First-principles data

Crystal, Symmetry, Case, Method, Remark, Result
amorphous GeSe, -, "reaction Ge-Ge + HF → Ge-F + H-Ge of one molecule with one Ge-Ge bond, at one 2.55 Å bond picked as typical, with the attacked Ge bonded to 2 Se and 2 Ge, and the leaving Ge to 3 Se and 1 Ge at angles of 105°, 115° and 132° to the bond, with the molecule beside it, before it reacts", r2SCAN+rVV10, a learned potential made the glass, Ge–Ge distance between the attacked center and the leaving atom 2.53 Å; d(Ge–F) between the attacked atom and the F from the molecule 2.60 Å; F(molecule)–H(transferred) distance 0.99 Å; distance between the leaving Ge and the transferred H 2.99 Å
[Ca(H₂O)₈]²⁺ + SO₄²⁻ = [Ca(SO₄)(H₂O)₇] + H₂O (aqueous), -, "ligand, in any protonation state: sulfate", ωB97M-V/SMD//B3LYP-D4 with 12 explicit outer waters, this method missed its lab check; the method's mean absolute error on like measurements is 2.5 log units, lg K for complex formation at 25 °C 4.0; standard Gibbs free energy of reaction at 25 °C -22.6 kJ mol⁻¹
4H-SiC, -, "pair made of a C vacancy and an Al dopant on a Si site, global-minimum configuration found for each charge state", r2SCAN, the spin is unsure; not checked against measurements, "relaxation volume of the defect with charge -1, electron chemical potential at the VBM 1.0 Å3; trace of the relaxation volume tensor for q = -1, EF at the CBM 0.7 Å3; dE_f/dε_∥ ((001) biaxial strain, tension positive, charge state -1, EF = E_VBM) 140 meV/%; dE_f/dε for uniaxial stress ∥ [100] (ε > 0 in tension, q = -1, EF = E_VBM, min. over orientations) 26 meV/%; max. dE_f/dε over orientations (uniaxial stress ∥ [100], tensile ε > 0, q = -1, EF = E_VBM) 116 meV/%"
molybdenum-doped 2H-WS₂ (P63/mmc) at a doping level of 7.7×10²⁰ atoms/cm³ (4.17% W-site substitution), -, "layered crystal in bulk form, neutral dopant superlattice, r2SCAN+rVV10 cell parameters of the undoped host, SOC excluded", HSE06 on r2SCAN+rVV10 geometries, not checked against measurements, "energy of the conduction valley at 0.25 along K→H above the CBM, undoped host 0.122 eV; change upon doping in the energy offset from the CBM of the conduction valley at fractional position 0.25 on the path from K to H 0.011 eV"
wurtzite GaN, -, "pair made of a Sn dopant on a Ga site and a Fe dopant on a Ga site, overall spin moment 5 μB when the defect charge is +1, 4 μB when it is 0, metastable arrangement when it is 0", HISS, such values missed their lab check, "lattice relaxation energy in charge state +1, starting from the relaxed structure of charge state 0 0.63 eV; Huang–Rhys factor for lattice relaxation after the charge-state change 0 → +1, evaluated in charge state +1 8.6; effective vibrational energy ħΩ of the charge +1 state along the +1/0 configuration coordinate 69 meV; lattice relaxation energy in charge state 0, starting from the relaxed structure of charge state +1 0.60 eV; Huang–Rhys factor for lattice relaxation after the charge-state change +1 → 0, evaluated in charge state 0 8.7; effective vibrational energy ħΩ of the charge 0 state along the +1/0 configuration coordinate 64 meV"
non-crystalline Na₂Si₂O₅, -, "reaction Na-O + H2 → Na-H + H-O of one molecule with one Na-O bond, at one 2.41 Å bond picked for a low transition state, with the attacked Na bonded to 4 O, and the leaving O to 1 Si and 4 Na at angles of 76°, 89°, 112° and 137° to the bond, at the transition state", r2SCAN+rVV10, a learned potential made the glass; other bonds change too, net Bader charge of the sodium atom under attack 0.86 e; Bader charge of the leaving oxygen -1.48 e; Bader effective charge of the attacking H atom from the molecule -0.74 e; atoms-in-molecules (AIM) net charge of the transferred hydrogen 0.63 e
gaseous La(iPrCp), -, name: (isopropylcyclopentadienyl)lanthanum, binary-encounter-Bethe (BEB) theory on G0W0 levels//ωB97X-D3(BJ), not checked against measurements; a ground state's spin is unsure; spin-contaminated, 8 eV total electron ionisation (EI) cross-section 3.95 Å²; 10 eV total electron ionisation (EI) cross-section 6.22 Å²; 12 eV total electron ionisation (EI) cross-section 8.16 Å²; 15 eV total electron ionisation (EI) cross-section 11.6 Å²; 20 eV total electron ionisation (EI) cross-section 17.2 Å²; 30 eV total electron ionisation (EI) cross-section 24.5 Å²
product complex of the gas-phase ligand exchange Rh(acac)(cod) + SiH(CH3)3 → RhH(cod) + Si(CH3)3(OC(CH3)(CHC(CH3)(O))), -, "singlet; acac: acetylacetonate, cod: 1,5-cyclooctadiene", ωB97M-V//ωB97X-D3(BJ), not checked against measurements, "enthalpy minus the summed enthalpies of the isolated reactants, all at 298 K 16.8 kJ mol⁻¹"
hexagonal La2O3, P-3m1, "Fe on La's site, charge +1, spin 3, about Cs symmetry", DD-PBE0 on HSE06 geometries, -, spin population summed over all Fe atoms 4.16 electrons; spin population summed over all La atoms 0.02 electrons; spin population summed over all O atoms 1.81 electrons
orthorhombic Hf0.5Zr0.5O2(100) on amorphous SiO2, -, Zr atom (bonded to 7 O at 1.99 to 2.71 Å; 6.9 Å from the defect's centre; 1.3 Å into the orthorhombic Hf0.5Zr0.5O2 from the interface) at interstitial H (charge +1; 1.0 Å into the amorphous SiO2 from the interface) in a stack, r2SCAN ΔSCF on HSE06 geometries, atoms' shifts narrowly missed their lab check; one small model of the interface; the alloy is an ordered stand-in, Zr 3d BE shift vs. the same atom without the defect 0.13 eV
gas-phase abstraction Pt(MeCp)(CH3)3 + Br → Pt(MeCp)(CH2)(CH3)2 + HBr, -, -, ωB97X-D3(BJ), -, first product's Hirshfeld charge on platinum 0.49 e; newly formed Br–H bond distance in product 2 1.42 Å; Mayer bond order (MBO) of the newly formed Br–H bond in the second product 0.99; net charge on Br in the second product from Hirshfeld population analysis -0.10 e
Ta, "Im3̄m, No. 229", "Sc diffusion via vacancies, substitutional on the Ta site, paired with V_Ta", r2SCAN, -, Bader atomic charge of scandium in the transition-state configuration 1.37 e; Sc magnetic moment at the saddle point 0 μB; relaxation volume at the saddle point -3.8 Å3; nearest scandium-tantalum distance at the transition state 2.88 Å
the gas-phase dissociative ionization e⁻ + ReOF4 → ReOF3 + F⁺ + 2 e⁻, -, -, CCSD(T)//ωB97X-D3(BJ), not checked against measurements; some of this molecule's thresholds have a large triples correction, thermodynamic threshold energy at 0 K 22.01 eV
hafnon (HfSiO₄), -, "Si-on-Hf antisite defect, M_tot = 1 μ_B at q = -1, M_tot = 0 μ_B at q = -2", HISS + one-dimensional multiphonon theory with HSE06 coupling, "the repulsion is overstated; such values missed their lab check badly, and real capture can be far faster", "direct multiphonon electron capture cross-section at 300 K, charge state -1 9e-20 cm²"
2H-AlN, -, "pair made of a Be dopant on an Al site and a B dopant on an Al site, global-minimum configuration found for each charge state", DD-r2SCAN, not checked against measurements, "relaxation volume of the defect with charge -1, electron chemical potential at the VBM -13.5 Å3; trace of the relaxation volume tensor for q = -1, EF at the CBM -20.5 Å3; dE_f/dε_∥ ((001) biaxial strain, tension positive, charge state -1, EF = E_VBM) 170 meV/%; dE_f/dε for uniaxial stress ∥ [100] (ε > 0 in tension, q = -1, EF = E_VBM, min. over orientations) 52 meV/%; max. dE_f/dε over orientations (uniaxial stress ∥ [100], tensile ε > 0, q = -1, EF = E_VBM) 70 meV/%"
c-Si, -, "pair made of Cr in an interstitial position and Sn at a substitutional site, charge +1, spin 5/2, about C2v symmetry, nucleus: Si with 4 Si at 2.33 to 2.35 Å, 4.8 Å from the atom with the most spin, mean of 2 alike", r2SCAN on HSE06 geometries, the isotropic part lacks core polarization, ²⁹Si isotropic hyperfine coupling constant -3.34 MHz; silicon-29 dipolar hyperfine coupling constant (A∥ − A_iso)/2 -0.20 MHz
m-HfO₂, -, "pair made of a Ta dopant on a Hf site and a Ca dopant on a Hf site, charge -1, atom: Ta with 7 O at 1.90 to 2.24 Å, part of the defect", HSE06 ΔSCF on r2SCAN geometries, "such values missed their lab check, which had only other elements; the frozen core may make Ta's shifts 10 to 20% too large", Ta 4f BE shift referenced to the tantalum-on-hafnium defect with charge +1 -0.61 eV
the reaction Si2Cl6* → SiCl2SiCl3* + Cl* on Co/Si-terminated CoSi(100) precovered with 1.9 (Cp) per nm², -, 1.56 nm² cell, rev-vdW-DF2, this method missed its lab check on clean surfaces' barriers, energy barrier for the surface reaction from the adsorbed initial state 0.12 eV; transition-state energy relative to the gas-phase reactant -1.80 eV
"hydroxylated (11̄02) surface of α-Al₂O₃, with terminal and bridging OH at 4.1 and 4.1 nm⁻² respectively", -, "etch step *Al + *OH + HF(g) + NH3(g) → *Al-F + H2O(g) + NH3(g) (HF turning OH into H2O, with NH3 as the proton's relay), supercell cross-section 1.22 nm²", RPBE//r2SCAN+rVV10, not checked against measurements, "total binding energy of the two coadsorbed reactants relative to the free molecules and surface (negative if bound) -1.44 eV; energy of reaction for infinitely separated reactants and products -0.30 eV; overall reaction energy at the best site identified (reactants and products both separated) -0.61 eV; reaction energy ΔEr (free reactants to adsorbed products, desorption excluded) -1.90 eV"
amorphous SiO₂ surface model (OH coverage = 4.1 nm⁻²), -, "band of the symmetric C-H stretch of CH3 bonded to C (mixed with the antisymmetric C-H stretch of CH2 bonded to C and N; one mode per cell) at the reacting site after the step (O)2Hf(NEtMe)2* + H2O → (O)2Hf(NEtMe)(OH)* + HNEtMe (earlier: Hf(NEtMe)4 binds at O-H and loses NEtMe as HNEtMe, then the grafted group loses NEtMe as HNEtMe to another O-H), supercell cross-section 1.5 nm²", PBEsol, "one small patch, and a learned potential made the glass; the product may have lower forms", mean bond length ⟨r⟩ of the stretching bonds 1.103 Å
single Zr dopant replacing a host atom 5.2 Å under the Rh(110) surface, -, -, r2SCAN+rVV10 on rescaled rev-vdW-DF2 geometries, the same calculation in rev-vdW-DF2 missed its lab check on pure metals, "substitution energy E_sub (Zr on the Rh site, elemental solid reference states) -2.33 eV"
zinc-blende GaP, "F4̄3m, No. 216", "pair made of H in an interstitial position and a Cd dopant on a Ga site, charge -1, spin 1/2, about C3v symmetry, nucleus: Ga with 4 P at 2.34 to 2.36 Å, 4.89 Å from the atom with the most spin, mean of 3 alike", r2SCAN on HSE06 geometries, this charge is never the stable one, site spin magnetisation (Voronoi-cell integration) 0.005 electrons
C on Si's site with added F near the interface of nitrided SiO2 on the polar faces of 4H-SiC, -, "5.8 Å inside 4H-SiC at interface 1 with nitrided SiO₂ (Si face, (0001))", HISS, one site in one model; a metastable level in HSE06; the same calculation in HSE06 missed its lab check, +1/0 CTL referenced to the 4H-SiC VBM 2.29 eV; 0/-1 CTL referenced to the 4H-SiC VBM 2.03 eV
"erbium-doped Hf₀.₅Zr₀.₅O₂ in the polar Pca2_1 phase, Er on 6.25% of cation sites with compensating V_O on 1.56% of O sites", -, "in-plane lattice fixed to the polar phase's (001) plane at +2% biaxial strain, most stable orientation of this phase, one Hf₁₅Zr₁₅Er₂O₆₃ special quasirandom structure", r2SCAN+rVV10, not checked against measurements, "energy difference from the polar Pca2_1 film, E − E_film(Pca2_1) -14.7 meV per formula unit"